{"formula": "NaNpCO5(100)", "sg": "Pmn2_1", "case": "film thickness 7.3 Å", "xc": "PBEsol", "average nearest-neighbour interatomic distance [Å]": 1.596, "extent of the slab's atomic coordinates along the surface normal [Å]": 7.119, "shortest nearest-neighbor distance [Å]": 1.257}
{"formula": "Pt5Au(110)", "sg": "P4/mmm", "case": "film thickness 5.9 Å", "xc": "r²SCAN", "average nearest-neighbour interatomic distance [Å]": 2.738, "extent of the slab's atomic coordinates along the surface normal [Å]": 4.293, "shortest nearest-neighbor distance [Å]": 2.697}
{"formula": "MgLaZnIn(110)", "sg": "F-43m", "case": "film thickness 5.1 Å", "xc": "r²SCAN", "average nearest-neighbour interatomic distance [Å]": 2.934, "extent of the slab's atomic coordinates along the surface normal [Å]": 3.157, "shortest nearest-neighbor distance [Å]": 2.808}
{"formula": "TiCoAl(100)", "sg": "Cmcm", "case": "film thickness 7.7 Å", "xc": "r²SCAN", "average nearest-neighbour interatomic distance [Å]": 2.359, "extent of the slab's atomic coordinates along the surface normal [Å]": 6.033, "shortest nearest-neighbor distance [Å]": 2.320}
{"formula": "NaLiCuF6(11-20)", "sg": "P312", "case": "film thickness 5.0 Å", "xc": "r²SCAN", "average nearest-neighbour interatomic distance [Å]": 1.851, "extent of the slab's atomic coordinates along the surface normal [Å]": 4.117, "shortest nearest-neighbor distance [Å]": 1.737}
{"formula": "NaSrBi", "case": "(10-10) film, about 7 Å thick (on the ordered crystal's own axes), with Ca for the outermost Sr", "xc": "PBEsol", "average nearest-neighbour interatomic distance [Å]": 3.149, "thickness between the outermost atoms [Å]": 5.233, "separation between a replacement atom and the closest atom in the rest of the thin film [Å]": 3.063}
{"formula": "Ni2TlSe2", "sg": "I4/mmm", "case": "(101) surface, 3.7 Å film", "xc": "PBEsol", "average nearest-neighbour interatomic distance [Å]": 2.435, "extent of the slab's atomic coordinates along the surface normal [Å]": 2.679, "shortest nearest-neighbor distance [Å]": 2.204}
{"formula": "YPt2Al(10-10)", "sg": "P6_3/mmc", "case": "film thickness 7.5 Å", "xc": "r²SCAN", "average nearest-neighbour interatomic distance [Å]": 2.617, "extent of the slab's atomic coordinates along the surface normal [Å]": 5.925, "shortest nearest-neighbor distance [Å]": 2.520}
{"formula": "Ag5Al(10-10)", "sg": "P-3m1", "case": "film thickness 10.0 Å", "xc": "r²SCAN", "average nearest-neighbour interatomic distance [Å]": 2.767, "extent of the slab's atomic coordinates along the surface normal [Å]": 9.059, "shortest nearest-neighbor distance [Å]": 2.666}
{"formula": "Ba2Si", "sg": "Pnma", "case": "(010) surface, 13.2 Å film", "xc": "r²SCAN", "average nearest-neighbour interatomic distance [Å]": 3.258, "extent of the slab's atomic coordinates along the surface normal [Å]": 11.90, "shortest nearest-neighbor distance [Å]": 3.193}
{"formula": "K2AuAgO4(010)", "sg": "Amm2", "case": "film thickness 4.3 Å", "xc": "HSE06", "average nearest-neighbour interatomic distance [Å]": 2.120, "extent of the slab's atomic coordinates along the surface normal [Å]": 2.479, "shortest nearest-neighbor distance [Å]": 1.971}
{"formula": "AuAg2SiSe4(100)", "sg": "I-42m", "case": "film thickness 14.4 Å", "xc": "r²SCAN", "average nearest-neighbour interatomic distance [Å]": 2.387, "extent of the slab's atomic coordinates along the surface normal [Å]": 14.57, "shortest nearest-neighbor distance [Å]": 2.220}
{"formula": "Sc3RhGa3Si2(10-10)", "sg": "P-62m", "case": "film thickness 17.0 Å", "xc": "r²SCAN", "average nearest-neighbour interatomic distance [Å]": 2.590, "extent of the slab's atomic coordinates along the surface normal [Å]": 15.78, "shortest nearest-neighbor distance [Å]": 2.507}
{"formula": "Ag6SnSb", "sg": "P-6m2", "xc": "r²SCAN", "remark": "doubtful: the k-mesh, or the interpolation on it, may be too coarse", "average nearest-neighbour interatomic distance [Å]": 2.947, "lattice parameter along the a axis [Å]": 6.092, "lattice parameter c [Å]": 4.766}
{"formula": "NpAl4(100)", "sg": "Imma", "case": "film thickness 4.4 Å", "xc": "PBEsol", "remark": "not the ground state", "average nearest-neighbour interatomic distance [Å]": 2.797, "extent of the slab's atomic coordinates along the surface normal [Å]": 2.424, "shortest nearest-neighbor distance [Å]": 2.737}
{"formula": "PrB4", "sg": "P4/mbm", "case": "(100) surface, 7.1 Å film", "xc": "PBEsol", "average nearest-neighbour interatomic distance [Å]": 1.871, "extent of the slab's atomic coordinates along the surface normal [Å]": 6.129, "shortest nearest-neighbor distance [Å]": 1.634}
{"formula": "gadolinium vanadate", "case": "(100) thin film, about 7 Å thick, with selenium in place of the outermost oxygen", "xc": "PBEsol", "average nearest-neighbour interatomic distance [Å]": 1.898, "thickness between the outermost atoms [Å]": 7.550, "separation between a replacement atom and the closest atom in the rest of the thin film [Å]": 2.228}
{"formula": "SrAu3(11-20)", "sg": "R-3m", "case": "film thickness 11.7 Å", "xc": "r²SCAN", "average nearest-neighbour interatomic distance [Å]": 2.869, "extent of the slab's atomic coordinates along the surface normal [Å]": 9.413, "shortest nearest-neighbor distance [Å]": 2.758}
{"formula": "zirconium trisulfide", "sg": "P2_1/m", "case": "freestanding sheet, 2 monolayers", "xc": "r²SCAN+D3(BJ)", "average nearest-neighbour interatomic distance [Å]": 2.332, "thickness between the outermost atoms [Å]": 14.84, "mean interlayer d-spacing [Å]": 8.937}
{"formula": "V3Zn3Al(0001)", "sg": "P6_3/m", "case": "film thickness 6.5 Å", "xc": "r²SCAN", "average nearest-neighbour interatomic distance [Å]": 2.603, "extent of the slab's atomic coordinates along the surface normal [Å]": 4.634, "shortest nearest-neighbor distance [Å]": 2.473}
{"formula": "YSn3", "case": "(111) thin film, about 11 Å thick, with gallium in place of the outermost tin", "xc": "PBEsol", "average nearest-neighbour interatomic distance [Å]": 2.987, "thickness between the outermost atoms [Å]": 7.658, "separation between a replacement atom and the closest atom in the rest of the thin film [Å]": 3.073}
{"formula": "In2AsSb(110)", "sg": "Pmc2_1", "case": "film thickness 3.9 Å", "xc": "r²SCAN", "average nearest-neighbour interatomic distance [Å]": 2.658, "extent of the slab's atomic coordinates along the surface normal [Å]": 2.355, "shortest nearest-neighbor distance [Å]": 2.609}
{"formula": "Cd4HgS4Te", "sg": "Cm", "case": "(010) surface, 4.2 Å film", "xc": "HSE06", "average nearest-neighbour interatomic distance [Å]": 2.492, "extent of the slab's atomic coordinates along the surface normal [Å]": 3.646, "shortest nearest-neighbor distance [Å]": 2.457}
{"formula": "La5Ga4Al(101)", "sg": "P4/mmm", "case": "film thickness 7.3 Å", "xc": "r²SCAN", "average nearest-neighbour interatomic distance [Å]": 2.983, "extent of the slab's atomic coordinates along the surface normal [Å]": 6.114, "shortest nearest-neighbor distance [Å]": 2.679}
{"formula": "MgLaCu2(10-10)", "sg": "P6_3/mmc", "case": "film thickness 11.9 Å", "xc": "r²SCAN", "average nearest-neighbour interatomic distance [Å]": 2.690, "extent of the slab's atomic coordinates along the surface normal [Å]": 10.04, "shortest nearest-neighbor distance [Å]": 2.510}
{"formula": "CaZnIn4", "sg": "Cmcm", "case": "(110) surface, 8.6 Å film", "xc": "r²SCAN", "average nearest-neighbour interatomic distance [Å]": 2.899, "extent of the slab's atomic coordinates along the surface normal [Å]": 7.930, "shortest nearest-neighbor distance [Å]": 2.750}
{"formula": "K5CuSb2(10-10)", "sg": "R-3m", "case": "film thickness 6.8 Å", "xc": "PBEsol", "average nearest-neighbour interatomic distance [Å]": 3.013, "extent of the slab's atomic coordinates along the surface normal [Å]": 6.462, "shortest nearest-neighbor distance [Å]": 2.392}
{"formula": "CrRu2(100)", "sg": "C2/m", "case": "film thickness 13.9 Å", "xc": "r²SCAN", "average nearest-neighbour interatomic distance [Å]": 2.498, "extent of the slab's atomic coordinates along the surface normal [Å]": 12.34, "shortest nearest-neighbor distance [Å]": 2.427}
{"formula": "BaPtAuBiSb(010)", "sg": "P2_1/m", "case": "film thickness 9.6 Å", "xc": "r²SCAN", "average nearest-neighbour interatomic distance [Å]": 2.870, "extent of the slab's atomic coordinates along the surface normal [Å]": 8.120, "shortest nearest-neighbor distance [Å]": 2.588}
{"formula": "RuSn4(110)", "sg": "Ccce", "case": "film thickness 8.2 Å", "xc": "PBEsol", "average nearest-neighbour interatomic distance [Å]": 2.653, "extent of the slab's atomic coordinates along the surface normal [Å]": 7.258, "shortest nearest-neighbor distance [Å]": 2.596}
{"formula": "Y2Pt3Cu", "sg": "P63/mmc", "case": "(10-10) surface, 14.1 Å film", "xc": "r²SCAN", "average nearest-neighbour interatomic distance [Å]": 2.723, "extent of the slab's atomic coordinates along the surface normal [Å]": 12.76, "shortest nearest-neighbor distance [Å]": 2.578}
{"formula": "LaYAu4", "case": "(101) film, about 10 Å thick, with Pd for the outermost Au", "xc": "PBEsol", "average nearest-neighbour interatomic distance [Å]": 2.836, "thickness between the outermost atoms [Å]": 8.130, "separation between a replacement atom and the closest atom in the rest of the thin film [Å]": 2.733}